Task: estimate the PET-OMat-S (machine-learned potential) result for orthorhombic Al<sub>2</sub>Ga<sub>3</sub>Zr<sub>3</sub> (Pmmm) ((100)-plane biaxial strain: +1.5%).
Answer: energy relative to the unstrained cell 4.558 meV/atom and mean in-plane stress, positive in tension 2.345 GPa

Q: What does r²SCAN+D3(BJ) give for monoclinic ordered Zr<sub>0.5</sub>Ti<sub>0.5</sub>Te<sub>2</sub> (P2/m) ((100)-plane biaxial strain: -1.2%)?
A: The energy relative to the unstrained cell is 2.833 meV/atom and the mean in-plane stress, positive in tension is -1.181 GPa.

Task: estimate the PET-OMAD-S+D3(BJ) (machine-learned potential) result for triclinic ordered Cs<sub>0.4</sub>Na<sub>0.2</sub>Li<sub>0.4</sub>Br (P1) (uniaxial strain ∥ [100]: -3%).
Answer: energy relative to the unstrained cell 1.392 meV/atom and uniaxial stress, positive in tension -0.524 GPa

Task: estimate the DFT (PBEsol) result for trigonal ordered Cs<sub>0.5</sub>K<sub>0.5</sub>Te<sub>0.5</sub>Se<sub>0.5</sub> (P3m1) (uniaxial strain ∥ [11-20]: +1.2%).
Answer: energy relative to the unstrained cell 0.254 meV/atom and uniaxial stress, positive in tension 0.181 GPa

Task: estimate the r²SCAN+D3(BJ) result for SnPt2SSe5 (P3m1) (-3.6% biaxial strain in the (0001) plane).
Answer: energy relative to the unstrained cell 32.31 meV/atom and mean in-plane stress, positive in tension -6.545 GPa

Q: What does PET-OMat-S+D3(BJ) (machine-learned potential) give for AlGeTaO6 (P42nm) (uniaxial [001] strain of +2%)?
A: The energy relative to the unstrained cell is 4.731 meV/atom and the uniaxial stress, positive in tension is 7.316 GPa.

Task: estimate the rev-vdW-DF2 result for La2PbI2 (R-3m) (-0.5% biaxial strain in the (001) plane).
Answer: energy relative to the unstrained cell 0.343 meV/atom and mean in-plane stress, positive in tension -0.263 GPa

Task: estimate the PET-OMAD-S (machine-learned potential) result for W2Co2NiRh (C2) (-0.8% biaxial strain in the (001) plane).
Answer: energy relative to the unstrained cell 2.661 meV/atom and mean in-plane stress, positive in tension -4.302 GPa

Q: What does MACE-MPA-0 (machine-learned potential) give for CrRh4 (I4/m) (-2% biaxial strain in the (001) plane)?
A: The energy relative to the unstrained cell is 14.74 meV/atom and the mean in-plane stress, positive in tension is -8.879 GPa.

Task: estimate the PET-OMAD-S (machine-learned potential) result for β-tin (I4<sub>1</sub>/amd) (+6.75% [110]/[001] shear strain).
Answer: energy relative to the unstrained cell 6.178 meV/atom and shear stress 1.077 GPa

Task: estimate the rVV10 result for monoclinic Sb<sub>2</sub>PTe<sub>3</sub> (Cm) (uniaxial strain ∥ [001]: +0.5%) (remark: doubtful: the cells may differ in a second way, such as a distortion that only some of them made, so their differences needn't come from the stated change).
Answer: energy relative to the unstrained cell -0.926 meV/atom and uniaxial stress, positive in tension 0.183 GPa

Task: estimate the GFN1-xTB (tight binding) result for orthorhombic ordered Ga<sub>0.25</sub>Al<sub>0.75</sub>P (Pmm2) ((100)-plane biaxial strain: -1.5%).
Answer: energy relative to the unstrained cell 4.017 meV/atom and mean in-plane stress, positive in tension -2.117 GPa